alpha-Al₂O₃ in R3̄c, interstitial hydrogen atom neighboring fluorine substituting for oxygen, charge +1, spin 1/2, about C1 symmetry by r2SCAN on HSE06 geometries (remark: this charge is never the stable one) → net spin on all the Al atoms 0.01 electrons, net spin on all the F atoms 0.03 electrons, net spin on all the H atoms 0.66 electrons, net spin on all the O atoms 0.30 electrons